{"formula": "wurtzite AlN", "sg": "P63mc", "case": "C on N's site next to Si on Al's site, charge +1, spin 1/2, about Cs symmetry, nucleus: N with 4 Al at 1.88 to 1.91 Å, 3.02 Å from the atom with the most spin, mean of 2 alike", "xc": "r2SCAN on HSE06 geometries", "quadrupole coupling eQVzz/h of ¹⁴N [MHz]": 0.30, "net spin on the atom (in its Voronoi cell) [electrons]": 0.054}
{"formula": "beta-Si3N4", "sg": "P63/m", "case": "Mg on Si's site next to interstitial O, charge -1, spin 1/2, about Cs symmetry, nucleus: N with 3 Si at 1.74 Å, 2.97 Å from the atom with the most spin", "xc": "r2SCAN on HSE06 geometries", "quadrupole coupling eQVzz/h of ¹⁴N [MHz]": -2.36, "net spin on the atom (in its Voronoi cell) [electrons]": 0.018}
{"formula": "sinoite (disilicon dinitride oxide)", "case": "O-site F next to an O antisite on the N site (FO–ON), charge +1, spin 1/2, about C1 symmetry, nucleus: N with 3 Si at 1.70 to 1.74 Å, 3.16 Å from the atom with the most spin", "xc": "r2SCAN on HSE06 geometries", "remark": "this charge is never the stable one", "quadrupole coupling eQVzz/h of ¹⁴N [MHz]": -2.31, "net spin on the atom (in its Voronoi cell) [electrons]": 0.011}
{"formula": "hexagonal gallium nitride", "case": "Ga-site Mn next to Ga-site Sc (MnGa–ScGa), charge +2, spin 1, about Cs symmetry, nucleus: N with 1 Mn at 1.80 Å and 3 Ga at 2.04 Å, 1.8 Å from the atom with the most spin, mean of 2 alike", "xc": "r2SCAN on HSE06 geometries", "quadrupole coupling eQVzz/h of ¹⁴N [MHz]": 0.94, "net spin on the atom (in its Voronoi cell) [electrons]": -0.019}
{"formula": "c-boron nitride", "case": "B-site C next to B-site C (CB–CB), charge +1, spin 1/2, about Cs symmetry, nucleus: N with 1 C at 1.42 Å and 2 B at 1.53 Å, 2.09 Å from the atom with the most spin", "xc": "PBEsol on HSE06 geometries", "remark": "the sign means little, as η is near 1", "quadrupole coupling eQVzz/h of ¹⁴N [MHz]": 3.07}